Task: estimate the PBEsol result for tetragonal F4 O2 Rb2 Te1 (space group #87).
Answer: elastic constant C33 24.47 GPa, elastic constant C44 5.96 GPa, Poisson's ratio (Hill average) 0.292, longitudinal speed of sound in a polycrystal 2.317 km/s, transverse speed of sound in a polycrystal 1.255 km/s and elastic Debye temperature 155.2 K